First-principles data

formula; space group; case; functional; remark; result
bulk CaO; Fm-3m; etch reaction CaO(s) + 2 Hacac(g) → Ca(acac)2(g) + H2O(g); rev-vdW-DF2//r2SCAN+rVV10; only r2SCAN+rVV10 has a lab check's verdict; overall reaction energy per atom removed 0.23 eV
F at an interstitial site in amorphous In-Ga-Zn oxide (In:Ga:Zn = 3:1:2 at. ratio); -; site occupied as fluoride at defect charge -1, F lying 1.96 Å from one Zn and 2.20 and 2.54 Å from two In cations, electron chemical potential at the CBM, ½F₂ reference state; HISS; "a learned potential made the glass; not checked against measurements; one site in one model"; E^f (q = -1) -3.79 eV